| formula | system | functional | product-state length of the new Br-Al bond [Å] |
|---|---|---|---|
| α-AlF$_{3}$(01-12) carrying one AlF$_{3}$ adspecies | ligand transfer F* + BBr3 → Br* + BFBr2, which hands Br to the added Al atom (originally bonded to 5 F), simulation cell with a 1.92 nm² cross-section parallel to the surface | r2SCAN+rVV10 | 2.22 |
| fluorinated α-Al$_{2}$O$_{3}$ (0001) surface with an F coverage of 15.3 nm⁻² | ligand transfer F* + HBr → Br* + HF, which hands Br to a top Al atom (originally bonded to 3 O and 3 F), simulation cell with a 1.37 nm² cross-section parallel to the surface | r2SCAN+rVV10 | 2.34 |